First-principles data

transition-state theory on optB88-vdW//r²SCAN+rVV10 run on amorphous HfO2 with 6.7 OH per nm², reaction O-H* + ZrCl4 → O-ZrCl3* + HCl at a full inhibitor layer of butanethiol (bound by BuSH + OH* → C4H9S* + H2O; 3.3 per nm²), 1.19 nm² cell, gas at 10 Pa (remark: not checked against measurements; from a constrained structure, not a true saddle; one patch of a glass that a learned potential made; with estimated vibrations) finished: Arrhenius activation energy of the reaction from the adsorbed state (250 °C) = 0.79 eV, log10 of the rate constant of the reaction from the adsorbed state in s⁻¹ (250 °C) = 5.5, log10 of the reaction probability per collision (250 °C) = 0.0